Calculated properties

Calculations on MgIn2O4 (space group Imma) with r2SCAN meta-GGA yield a density of 6.02 g/cc, an energy relative to competing phases of 33 meV per atom and an atomization energy per atom of 4.69 eV/atom.
Calculations on GeMoO4 (space group I41md) with r²SCAN+U yield a density of 6.16 g/cc and an energy relative to competing phases of 32 meV per atom.